First-principles data

| formula | system | functional | lower end of the Si–Si bond-length range [Å] | maximum bond distance r_max(Si–Si) [Å] | distance from surface Si to the bonded C atom of the adsorbate [Å] |
|---|---|---|---|---|---|
| bare Si(100), with buckled dimers (p(2×2)) | surface Si atom (bonded to 3 Si, and to C of the adsorbate; 0.3 Å below the adsorbate-free surface's top heavy atom; one of 2 alike) beside intact adsorbed phenol, coverage 0.85 per nm² | r2SCAN+rVV10 | 2.36 | 2.38 | 1.96 |